First-principles data

formula & space group & case & functional & remark & result \\
\hline
Sr6Sc2Al4O15 & C2 & - & r²SCAN & - & index of refraction (polarization at polar angle 22° from z, azimuth 0° from x) 1.834; n_b 1.834; index of refraction (polarization at polar angle 68° from z, azimuth 180° from x) 1.847 \\
KLiSi2O5 & P21 & electrons as charge carriers & r2SCAN+SOC & - & Seebeck coefficient α for a doping density of 1e+18/cm³ at 900 K -550 μV/K; Seebeck coefficient α for a doping density of 1e+19/cm³ at 900 K -353 μV/K; Seebeck coefficient α for a doping density of 1e+20/cm³ at 900 K -168 μV/K \\
Bi2SeS2 & R-3m & - & r2SCAN+rVV10 & without LO-TO splitting & top zone-centre optical mode 260 1/cm \\
YNi6Ge4 & P-6m2 & - & r²SCAN & - & maximum phonon energy 38 meV \\